compound	space group	system	functional	remark	result
clean TiN (100) facet	-	reaction [C5H4N]* + Hf(NMe2)4 → NMe2* + [C5H4N]Hf(NMe2)3* (Hf(NMe2)4 = tetrakis(dimethylamido)hafnium) at a full inhibitor layer of pyridine (bound by pyridine → C5H4N* + ½ H2; 4.5 per nm²), less one molecule per cell,, 1.78 nm² cell	rev-vdW-DF2//r²SCAN+rVV10	not checked against measurements; from a constrained structure, not a true saddle	ETS relative to the separated reactants 2.92 eV
Zn solute at the Σ5(310)[001] STGB in bcc Mo	-	one solute atom per 0.78 nm²	r2SCAN	not checked against measurements	surface segregation energy from a substitutional site in bulk Mo, solute at its most stable site on either fracture surface (negative if bound) -1.75 eV
SiHN(CH3)2 adsorbed on Ni-terminated δ-Ni2Si(100) (axes b < a < c)	-	-	rev-vdW-DF2	-	Bader charge on the adsorbate (net) 0.35 e; ΔΦ_ads at an area of 1.05 nm² per adsorbate -0.56 eV; harmonic ν_max of the adsorbate 3021 cm^-1
alpha-Al2O3	-	Si at an interstitial site (Si_{i}), charge +4, no free-carrier scattering, 1e20 defects/cm³	PBEsol (partly with r²SCAN force constants) + T-matrix and Boltzmann transport	the same calculation in r2SCAN missed its lab check on dopants that give free carriers; the defect's scattering is probably a little low	average inverse relaxation time for phonon-defect scattering at 2 THz 3.0 ns⁻¹; average inverse relaxation time for phonon-defect scattering at 3 THz 16 ns⁻¹; average inverse relaxation time for phonon-defect scattering at 4 THz 51 ns⁻¹; average inverse relaxation time for phonon-defect scattering at 6 THz 330 ns⁻¹; average inverse relaxation time for phonon-defect scattering at 8 THz 250 ns⁻¹; average inverse relaxation time for phonon-defect scattering at 12 THz 280 ns⁻¹
bixbyite In2O3	Ia-3	Mn on In's site, in its lowest form at each charge	HSE06	the supercell may bias an open shell's anisotropy; not checked against measurements	ΔE^f (q = 0, hydrostatic, ΔV/V0 = -1.5%) -97 meV; ΔE^f (q = 0, hydrostatic, ΔV/V0 = +1.5%) 90 meV; formation energy relative to the unstrained crystal at -2% biaxial strain in the (001) plane, most stable orientation, defect charge 0 -151 meV; formation energy relative to the unstrained crystal at +2% biaxial strain in the (001) plane, most stable orientation, defect charge 0 88 meV; strain-induced shift in formation energy for the lowest-energy defect orientation, uniaxial stress along [110], -1% strain, q = 0 -72 meV; strain-induced shift in formation energy for the lowest-energy defect orientation, uniaxial stress along [110], +1% strain, q = 0 -27 meV
decomposition of chemisorbed or physisorbed CH3CH2CHC to surface-bound CH3CHCHC and H on Al/Sc-terminated Al3Sc(111)	-	-	r²SCAN+rVV10//rev-vdW-DF2	not checked against measurements	reaction energy at infinite separation of the adsorbed species 0.24 eV
gaseous NF3	-	name: nitrogen trifluoride	binary-encounter-Bethe (BEB) theory on Hartree-Fock orbitals with an ωB97M-V threshold	not checked against measurements	maximum total EI cross section 4.43 Å²; electron energy at the peak of the ionisation cross section 127 eV
dissociative ionization of gaseous Ni(CO)3 by electron impact to give Ni(CO)2 + CO⁺ + 2 e⁻	-	-	ωB97M-V//ωB97X-D3(BJ)	not checked against measurements	thermochemical threshold at 0 K 15.49 eV